With r2SCAN, we obtain for a neutral H interstitial in Sr2MgIr4Ge3 (P-4m2) (30-atom cell) a largest displacement of a host atom of 0.323 Å.

With r2SCAN, we obtain for a neutral O vacancy (next to 1 Sn) in La6SnO12 (#148) (38-atom supercell) a largest displacement of a host atom of 0.251 Å.

With r2SCAN, we obtain for a neutral Te-on-S antisite in La2ScTe2S2 (I4/mmm) (35-atom cell) a largest displacement of a host atom of 0.206 Å.

Calculations on a neutral N interstitial in MgRh4Ge6 (I-42m) (33-atom cell) with r2SCAN yield a largest displacement of a host atom of 0.265 Å.

With r2SCAN, we obtain for a neutral Sn vacancy (site 1 of 5) in PdAu3Cu3Sn5 (#8) (36-atom supercell) a largest displacement of a host atom of 2.326 Å.

Calculations on a neutral F interstitial in potassium manganese chloride (KMnCl3) (#11) (30-atom supercell) with r2SCAN (remark: not the ground state) yield a largest displacement of a host atom of 2.283 Å.

With r²SCAN+D3(BJ), we obtain for neutral interstitial Sc in ScHf3Te8 (#12) (24-atom supercell) a largest displacement of a host atom of 0.131 Å.

With r2SCAN, we obtain for neutral interstitial Se in Cu6MnWSe8 (#115) (32-atom supercell) a largest displacement of a host atom of 1.149 Å.

With r2SCAN, we obtain for a neutral Ca vacancy (10-fold site) in Ca4Cu (#2) (30-atom supercell) a largest displacement of a host atom of 0.701 Å.

Calculations on neutral interstitial Fe in Tl2CrFeF6 (#139) (30-atom supercell) with PBEsol yield a largest displacement of a host atom of 0.884 Å.

With r2SCAN, we obtain for a neutral O interstitial in ScCu6Si2 (#123) (36-atom supercell) a largest displacement of a host atom of 0.167 Å.

Calculations on a neutral Li interstitial in Rb2TcF6 (P-3m1) (27-atom cell) with PBEsol yield a largest displacement of a host atom of 0.154 Å.

Calculations on neutral interstitial Pd in CaPd2Au10 (#2) (26-atom supercell) with r2SCAN yield a largest displacement of a host atom of 1.119 Å.

With r2SCAN, we obtain for a neutral C vacancy in Si5C (#10) (24-atom supercell) a largest displacement of a host atom of 1.849 Å.

Calculations on neutral interstitial Sc in MgSc2HfO6 (#146) (40-atom supercell) with r2SCAN yield a largest displacement of a host atom of 0.428 Å.

Calculations on a neutral O interstitial in RuRh7 (#225) (32-atom supercell) with r2SCAN yield a largest displacement of a host atom of 0.262 Å.